First-principles data

* Ge2Si2C in R3m, -1% biaxial strain in the (0001) plane: GFN1-xTB (tight binding) density of states within about 0.2 eV of the Fermi energy 0.170 states/eV per atom, E(ε) − E(0) 2.118 meV per atom, mean biaxial stress (tension positive) -1.733 GPa
* Sn2VSe3Te3 in P3m1: PBE+D3(BJ) density of states within about 0.2 eV of the Fermi energy 0.625 states/eV per atom, spin polarization around the Fermi energy 41.56 %, largest on-site spin moment 1.471 μB
* NaAuC<sub>2</sub>N<sub>2</sub> in R-3, #148, at 10 GPa: HSE06 calculated min. direct gap 0.739 eV
* MnS in Cmc21: PBE largest on-site spin moment 3.978 μB [lab value: MnS (α, Fm-3m): ordered moment 5 μB (for Mn, 4.2 K)]
* Ni3Cu3Sn2 in Pm: PBEsol density of states within about 0.2 eV of the Fermi energy 0.521 states/eV per atom
* C54 TiSi<sub>2</sub> in Fddd, #70, +1% biaxial strain in the (001) plane: BLYP density of states within about 0.2 eV of the Fermi energy 0.383 states/eV per atom, E(ε) − E(0) 2.285 meV per atom, mean biaxial stress (tension positive) 2.298 GPa
* WMo<sub>2</sub> in Fmmm, #69, +1.5% uniaxial strain along [001]: PBE density of states within about 0.2 eV of the Fermi energy 0.571 states/eV per atom, mean carrier speed at the Fermi energy 7.369 10⁵ m/s
* Sc<sub>2</sub>AlY<sub>3</sub>N<sub>6</sub> in P2/m, #10: r2SCAN mean Y-site bond distance (CN = 6) 2.381 Å
* Ag3ScF2Cl4 in I4/mmm: r2SCAN ρ 3.240 g/cm³, average nearest-neighbor distance 2.325 Å, a 8.345 Å, c lattice constant 8.072 Å, mean radius of the first coordination shell around the silver site 2.503 Å
* LuSi<sub>2</sub> in P6/mmm, #191, +1.5% biaxial strain in the (0001) plane: PBE+D3 density of states within about 0.2 eV of the Fermi energy 0.516 states/eV per atom, mean carrier speed at the Fermi energy 7.176 10⁵ m/s, E(ε) − E(0) 3.749 meV per atom, mean biaxial stress (tension positive) 2.862 GPa
* GeTaCSn in P3m1, #156, at 6 GPa: r2SCAN density of states within about 0.4 eV of the Fermi energy 0.439 states/eV per atom
* MgGeN<sub>2</sub> in P3m1, #156: MS2 CBM effective mass 0.12 m₀
* In<sub>4</sub>PAs<sub>3</sub> in Pmm2, #25: PBE atomic volume 28.8 Å3/atom
* InBNP in P3m1, #156, -1.6% biaxial strain in the (0001) plane: PBEsol a 3.286 Å, c lattice constant 5.705 Å, ρ 5.310 g/cm³, average nearest-neighbor distance 1.804 Å, minimum first-shell distance around B 1.532 Å, longest B–X distance (X = first-shell neighbor) 1.532 Å
* Te2MoO9 in Cmmm: PBE (remark: doubtful: the gap is so narrow that the bands may be inverted) CBM effective mass 0.35 m₀
* BiSbTe<sub>3</sub> in Cm, #8: PBE+D3(BJ) atomic volume 31.6 Å3/atom